Computed values

crystal; space group; system; experiment; method; remark; surface energy σ [J/m2]
In2AlAs3 (indium aluminum arsenide); Imm2; (100) slab, 6.3 Å film; -; DFT-LDA; doubtful: it includes the strain energy of another functional's geometry; 0.76
cadmium monoxide; P42/mnm; (001) slab, 7.2 Å film; CdO (Fm-3m): mean surface energy 0.5 J/m² (rough surface enthalpy from heat of dissolution of powder, heat of solution calorimetry); CHGNet 0.3.0 (machine-learned potential); -; 0.66
Hf4CN3; C2/m; (010) slab, 4.8 Å film; -; PET-OMat-S (machine-learned potential); -; 2.84
Hg3ZnSe2Te2; Cm; (010) slab, 4.4 Å film; -; GGA-PBEsol; -; 0.16
IrMoO5 (iridium molybdenum oxide); Amm2; (010) slab, 9.8 Å film; -; revPBE; doubtful: it includes the strain energy of another functional's geometry; 0.54
barium tungsten oxide; I41/amd; (110) slab, 5.7 Å film; -; PET-OMat-S (machine-learned potential); -; 0.35
γ-SnF2; P41212; (001) surface, 10.2 Å film; -; GGA-PBEsol; -; 0.19
body-centered tetragonal zinc monoxide; -; (110) slab, 5.9 Å film; -; r²SCAN+D3(BJ); -; 1.25